Computed values

Calculations on V_Ga near the interface of SiO2 on the polar faces of Al0.25Ga0.75N (3.9 Å into the Al0.25Ga0.75N from interface 2, the N face, (000-1), of Al0.25Ga0.75N against SiO2, at a site bonded to 4 N) with r²SCAN (remark: one site in one model; the same calculation in HSE06 missed its lab check) yield a transition level above valence band of Al0.25Ga0.75N (0/-1) of 1.02 eV. Calculations on Si substituted for the threefold-coordinated Al of a dangling bond backed by three N, near the interface of Si3N4 with the polar faces of Al0.25Ga0.75N (0.7 Å into the Al0.25Ga0.75N from interface 1, the metal face, (0001), of Al0.25Ga0.75N against Si3N4) with r²SCAN (remark: one site in one model; one charge is only metastable; the carrier is trapped on other atoms nearby; the same calculation in HSE06 missed its lab check) yield a transition level above valence band of Al0.25Ga0.75N (0/-1) of 3.73 eV. Calculations on V_Al near the Al2O3/Al0.25Ga0.75N(0001) interface (0.8 Å into the Al0.25Ga0.75N from interface 1, the Ga face, (0001), of Al0.25Ga0.75N against Al2O3, at a site bonded to 3 N + 1 O) with TASK (remark: one site in one model; the same calculation in HSE06 missed its lab check) yield a transition level above valence band of Al0.25Ga0.75N (-1/-2) of 1.30 eV and a transition level above valence band of Al0.25Ga0.75N (-2/-3) of 1.88 eV.